Simulation summary

When CsTl2ZnBr5 in I4/mcm is calculated with r²SCAN+rVV10, the mean Bader basin volume (Cs) is 36.4 Å³, the mean Bader basin volume (Tl) is 30.6 Å³, the mean Bader basin volume (Zn) is 13.5 Å³ and the mean Bader basin volume (Br) is 36.6 Å³.
We ran r2SCAN on YPaN<sub>2</sub>Te in I4mm, No. 107 and found that its mean Bader basin volume (Y) is 14.4 Å³, its mean Bader basin volume (Pa) is 18.7 Å³, its mean Bader basin volume (N) is 13.3 Å³ and its mean Bader basin volume (Te) is 39.3 Å³.
When Hf<sub>2</sub>Pd<sub>9</sub>Sb in P4/mmm, No. 123 is calculated with r2SCAN, the mean Bader basin volume (Hf) is 12.4 Å³, the mean Bader basin volume (Pd) is 16.5 Å³ and the mean Bader basin volume (Sb) is 17.9 Å³.
When Li<sub>2</sub>NiP<sub>2</sub> in P4/mbm, No. 127 is calculated with r2SCAN, the mean Bader basin volume (Li) is 3.5 Å³, the mean Bader basin volume (Ni) is 15.5 Å³ and the mean Bader basin volume (P) is 22.3 Å³.
We ran r2SCAN on La<sub>3</sub>Au<sub>2</sub> in P4/mbm, No. 127 and found that its mean Bader basin volume (La) is 27.1 Å³ and its mean Bader basin volume (Au) is 32.4 Å³.
We ran r2SCAN on LaPd<sub>4</sub>Al in Cmmm, No. 65 and found that its mean Bader basin volume (La) is 20.9 Å³, its mean Bader basin volume (Pd) is 20.1 Å³ and its mean Bader basin volume (Al) is 7.9 Å³.
When ScCu2Sn2 in I4/mmm is calculated with r2SCAN, the mean Bader basin volume (Sc) is 13.7 Å³, the mean Bader basin volume (Cu) is 15.5 Å³ and the mean Bader basin volume (Sn) is 26.0 Å³.
When Y3Au4Si4 in Immm is calculated with r2SCAN, the mean Bader basin volume (Y) is 15.2 Å³, the mean Bader basin volume (Au) is 22.6 Å³ and the mean Bader basin volume (Si) is 18.3 Å³.
We ran r2SCAN on CeBiPuO2 in I4mm and found that its mean Bader basin volume (Ce) is 19.4 Å³, its mean Bader basin volume (Bi) is 41.7 Å³, its mean Bader basin volume (Pu) is 20.2 Å³ and its mean Bader basin volume (O) is 12.6 Å³.
When Ca<sub>4</sub>Ga<sub>3</sub>Ge in Pmm2, No. 25 is calculated with r2SCAN, the mean Bader basin volume (Ca) is 16.0 Å³, the mean Bader basin volume (Ga) is 35.3 Å³ and the mean Bader basin volume (Ge) is 37.4 Å³.
When Li<sub>3</sub>Ni<sub>2</sub>OsO<sub>6</sub> in C2/m, No. 12 is calculated with r²SCAN+U, the mean Bader basin volume (Li) is 3.0 Å³, the mean Bader basin volume (Ni) is 8.5 Å³, the mean Bader basin volume (Os) is 10.5 Å³ and the mean Bader basin volume (O) is 12.2 Å³.
We ran r²SCAN+rVV10 on GdCl3·6H2O in P2/c and found that its mean Bader basin volume (Gd) is 14.4 Å³, its mean Bader basin volume (O) is 17.1 Å³, its mean Bader basin volume (H) is 2.1 Å³ and its mean Bader basin volume (Cl) is 32.4 Å³.
When SrAg<sub>2</sub>Zn in Pnma, No. 62 is calculated with r2SCAN, the mean Bader basin volume (Sr) is 19.7 Å³, the mean Bader basin volume (Ag) is 25.7 Å³ and the mean Bader basin volume (Zn) is 18.2 Å³.
We ran r²SCAN+rVV10 on HgOsCl<sub>6</sub> in C2/c, No. 15 and found that its mean Bader basin volume (Hg) is 23.4 Å³, its mean Bader basin volume (Os) is 13.5 Å³ and its mean Bader basin volume (Cl) is 28.0 Å³.
When CaPdZnSn2 in I-4m2 is calculated with r2SCAN, the mean Bader basin volume (Ca) is 15.6 Å³, the mean Bader basin volume (Pd) is 23.9 Å³, the mean Bader basin volume (Zn) is 17.6 Å³ and the mean Bader basin volume (Sn) is 28.4 Å³.
We ran r²SCAN+rVV10 on SnGeTe2 in R-3m and found that its mean Bader basin volume (Sn) is 25.2 Å³, its mean Bader basin volume (Ge) is 20.6 Å³ and its mean Bader basin volume (Te) is 35.0 Å³.